First-principles data

With PET-OMat-S (machine-learned potential), we obtain for Mo3Pt5 (space group Pmm2, no. 25) a Voigt–Reuss–Hill shear modulus of 101.1 GPa, an aggregate Young's modulus Y (VRH) of 266.4 GPa, an isotropic Poisson ratio (VRH) of 0.317, a longitudinal acoustic velocity (polycrystalline average) of 4.727 km s⁻¹, a polycrystalline transverse sound velocity of 2.447 km s⁻¹ and an elastic Debye temperature θD of 326.9 K. Calculations on KInBiH (space group P3m1, no. 156) with DFT-LDA yield a Voigt–Reuss–Hill shear modulus of 14.68 GPa, an aggregate Young's modulus Y (VRH) of 36.52 GPa, a second-order elastic constant C11 of 65.32 GPa, a second-order elastic constant C12 of 22.61 GPa and a second-order elastic constant C13 of 13.53 GPa.